Simulation summary

* hydroxylated monoclinic ZrO2(001), with 7.5 bridging OH per nm², after replacing 7.5 OH per nm² by Cl, 1.07 nm² cell: HSE06//r2SCAN+rVV10 shift of the vacuum level from the unmodified surface (against the potential deep in the slab) 0.96 eV
* Ge(100)-(2×1) passivated with one H per dimer atom (two per dimer) at an adsorbed HF coverage of 2.3 per nm², 1.28 nm² surface cell: RPBE//r2SCAN+rVV10 (remark: a rebuilt layer, which a real surface needn't reach; r2SCAN+rVV10 missed its lab check on level shifts) shift of the vacuum level from the unmodified surface (against the potential deep in the slab) 0.44 eV
* SrO-terminated tetragonal SrTiO3(001), initially clean, with 0.8 HF nm⁻² adsorbed, 1.21 nm² surface cell: rev-vdW-DF2//r2SCAN+rVV10 shift of the vacuum level from the unmodified surface (against the potential deep in the slab) 0.51 eV
* H-terminated 4H-SiC(000-1) (one H per top C atom) after adsorption of 4.1 HF per nm², 0.98 nm² surface cell: RPBE//r2SCAN+rVV10 (remark: a rebuilt layer, which a real surface needn't reach; on the hexagonally stacked one of this polytype's two terraces; r2SCAN+rVV10 missed its lab check on level shifts) shift of the vacuum level from the unmodified surface (against the potential deep in the slab) 1.25 eV
* α-quartz SiO2(0001) carrying 9.7 F/nm², where 1.4 O/nm² were each replaced by 2 F, 1.44 nm² surface cell: RPBE//r2SCAN+rVV10 shift of the vacuum level from the unmodified surface (against the potential deep in the slab) 0.01 eV
* 1.6 HF nm⁻² adsorbed on fluorinated anatase TiO2(001) bearing 4.7 terminal F nm⁻², 1.28 nm² surface cell: r2SCAN+rVV10 (remark: a rebuilt layer, which a real surface needn't reach) shift of the vacuum level from the unmodified surface (against the potential deep in the slab) -0.54 eV
* initially bare WO3(001) (monoclinic phase), 2.8 O/nm² exchanged, 2 Br in for every O out, 1.08 nm² surface cell: r2SCAN+rVV10 shift of the vacuum level from the unmodified surface (against the potential deep in the slab) 0.16 eV
* HF-dosed β-Si3N4(0001) with 6.0 nm⁻² NH2 and 6.0 nm⁻² NH, at HF coverage 1.3 nm⁻², 1.50 nm² surface cell: rev-vdW-DF2//r2SCAN+rVV10 shift of the vacuum level from the unmodified surface (against the potential deep in the slab) 0.07 eV
* initially adsorbate-free Si(111)-(2×2) with adatoms and rest atoms, bearing 3.9 adsorbed HF per nm², 1.53 nm² surface cell: rev-vdW-DF2//r2SCAN+rVV10 (remark: a rebuilt layer, which a real surface needn't reach; r2SCAN+rVV10 missed its lab check on level shifts) shift of the vacuum level from the unmodified surface (against the potential deep in the slab) 0.55 eV
* fluorinated (001) surface of monoclinic HfO2, with 7.6 bridging F per nm², after adsorbing 3.8 HF per nm², 1.05 nm² surface cell: rev-vdW-DF2//r2SCAN+rVV10 (remark: the starting surface has a lower form) shift of the vacuum level from the unmodified surface (against the potential deep in the slab) 0.16 eV
* initially clean GaN(10-10) after adsorption of 8.1 H atoms per nm², 0.99 nm² surface cell: RPBE//r2SCAN+rVV10 shift of the vacuum level from the unmodified surface (against the potential deep in the slab) -0.01 eV
* originally adsorbate-free amorphous Al2O3 following an uptake of 5.4 HCl per nm², 1.11 nm² surface cell: rev-vdW-DF2//r2SCAN+rVV10 (remark: a rebuilt layer, which a real surface needn't reach; one patch of a glass that a learned potential made) shift of the vacuum level from the unmodified surface (against the potential deep in the slab) 0.72 eV
* rearranged fluorinated hex-La2O3(0001) carrying F and 6.7 adsorbed HF per nm², 1.20 nm² surface cell: r2SCAN+rVV10 (remark: a rebuilt layer, which a real surface needn't reach) shift of the vacuum level from the unmodified surface (against the potential deep in the slab) -0.07 eV
* initially bare GaAs(110), after adsorbing 5.9 H per nm², 1.35 nm² cell: RPBE//r2SCAN+rVV10 (remark: r2SCAN+rVV10 missed its lab check on level shifts) shift of the vacuum level from the unmodified surface (against the potential deep in the slab) -0.08 eV